When Fe₃Y₂Ge₄ (Cmce, no. 64) is calculated with r2SCAN meta-GGA, the electrons per atom (filled shells, Y 4d) is 2.3, the band centre from the Fermi level (filled shells, Y 4d) is -2.80 eV, the electrons per atom (filled shells, Fe 3d) is 6.7, the band centre from the Fermi level (filled shells, Fe 3d) is -2.71 eV, the electrons per atom (filled shells, Ge 4s) is 1.4 and the band centre from the Fermi level (filled shells, Ge 4s) is -8.97 eV. When Ga₂In₃Ca₂ (C2/m, no. 12) is calculated with r2SCAN meta-GGA, the electrons per atom (filled shells, In 5s) is 1.2, the band centre from the Fermi level (filled shells, In 5s) is -5.27 eV, the electrons per atom (filled shells, In 5p) is 2.2, the band centre from the Fermi level (filled shells, In 5p) is -2.83 eV, the electrons per atom (filled shells, Ga 4s) is 1.2 and the band centre from the Fermi level (filled shells, Ga 4s) is -6.42 eV. When Pd₃ZrHf (C2/m, no. 12) is calculated with r2SCAN meta-GGA, the electrons per atom (filled shells, Hf 5d) is 2.9, the band centre from the Fermi level (filled shells, Hf 5d) is -2.83 eV, the electrons per atom (filled shells, Zr 4d) is 2.9, the band centre from the Fermi level (filled shells, Zr 4d) is -2.52 eV, the electrons per atom (filled shells, Pd 4d) is 9.2 and the band centre from the Fermi level (filled shells, Pd 4d) is -3.71 eV. When ZnCuMg₂ (Cmcm, no. 63) is calculated with r2SCAN meta-GGA, the electrons per atom (filled shells, Cu 3d) is 9.8, the band centre from the Fermi level (filled shells, Cu 3d) is -3.14 eV, the electrons per atom (filled shells, Zn 3d) is 10 and the band centre from the Fermi level (filled shells, Zn 3d) is -7.74 eV. When BiAg₂BaS₄ (I-42m, no. 121) is calculated with r2SCAN+rVV10, the electrons per atom (filled shells, Bi 6p) is 2.2, the electrons per atom (filled shells, S 3p) is 4.9 and the band centre from the Fermi level (filled shells, S 3p) is -2.90 eV. We ran r2SCAN meta-GGA on Sc3TiRu4 (P4/mmm) and found that its electrons per atom (filled shells, Sc 3d) is 1.8, its band centre from the Fermi level (filled shells, Sc 3d) is -1.83 eV, its electrons per atom (filled shells, Ti 3d) is 2.7, its band centre from the Fermi level (filled shells, Ti 3d) is -2.11 eV, its electrons per atom (filled shells, Ru 4d) is 7.5 and its band centre from the Fermi level (filled shells, Ru 4d) is -1.86 eV. When LiRb₂PO₄ (Cmc2₁, no. 36) is calculated with r2SCAN meta-GGA, the electrons per atom (filled shells, Rb 4p) is 6.0, the band centre from the valence band top (filled shells, Rb 4p) is -9.18 eV, the electrons per atom (filled shells, P 3p) is 1.1, the band centre from the valence band top (filled shells, P 3p) is -4.43 eV, the electrons per atom (filled shells, O 2p) is 5.2 and the band centre from the valence band top (filled shells, O 2p) is -2.11 eV. We ran r2SCAN meta-GGA on Au₃Ag₄Pt₂ (P-1, no. 2) and found that its electrons per atom (filled shells, Pt 5d) is 9.3, its band centre from the Fermi level (filled shells, Pt 5d) is -2.32 eV, its electrons per atom (filled shells, Ag 4d) is 9.9, its band centre from the Fermi level (filled shells, Ag 4d) is -4.53 eV, its electrons per atom (filled shells, Au 5d) is 9.8 and its band centre from the Fermi level (filled shells, Au 5d) is -4.26 eV. We ran r2SCAN meta-GGA on CeLi₂TeO₆ (R-3, no. 148) and found that its electrons per atom (filled shells, Te 5p) is 1.2, its band centre from the valence band top (filled shells, Te 5p) is -4.76 eV, its electrons per atom (filled shells, O 2p) is 4.9 and its band centre from the valence band top (filled shells, O 2p) is -1.83 eV. When C₁₈H₁₃BrN₂O (P-1, no. 2) is calculated with r2SCAN+rVV10, the electrons per atom (filled shells, C 2p) is 2.7, the band centre from the valence band top (filled shells, C 2p) is -5.39 eV, the electrons per atom (filled shells, H 1s) is 0.7, the band centre from the valence band top (filled shells, H 1s) is -6.56 eV, the electrons per atom (filled shells, O 2p) is 3.8 and the band centre from the valence band top (filled shells, O 2p) is -6.13 eV. We ran r2SCAN meta-GGA on C40 tantalum disilicide (P6₂22, no. 180) and found that its electrons per atom (filled shells, Ta 5d) is 4.4, its band centre from the Fermi level (filled shells, Ta 5d) is -3.18 eV, its electrons per atom (filled shells, Si 3p) is 2.7 and its band centre from the Fermi level (filled shells, Si 3p) is -4.63 eV. We ran r2SCAN meta-GGA on AgPdCl2F4 (P-1) and found that its electrons per atom (filled shells, F 2p) is 5.6 and its band centre from the Fermi level (filled shells, F 2p) is -3.28 eV.